DFT results

Na3Ca3OsO8 in R-3m was studied in DFT-r2SCAN, where its NN Os–O separation equals 1.90 Å, its NN Ca–O separation equals 2.27 Å and its NN Na–O separation equals 2.43 Å.